First-principles data

Calculations on Y2ZnS4 thiospinel with HSE yield a calculated least direct gap of 1.64 eV and a calculated band gap with spin-orbit coupling of 1.61 eV.